First-principles data

crystal & symmetry & system & functional & remark & result \\
\hline
tetragonal Al$_2$SbAs & P$\bar{4}$m2 & W$_{\mathrm{Al}}$, an ordered alloy & r2SCAN+rVV10 & - & Bader charge of the W atom in charge state +1 0.79 e; Bader charge of the W atom in charge state 0 0.69 e \\
tetragonal GaAlSb$_2$ & P$\bar{4}$m2 & W$_{\mathrm{Ga}}$, an ordered alloy & r2SCAN+rVV10 & this charge state isn't settled & Bader charge of the W atom in charge state 0 0.50 e \\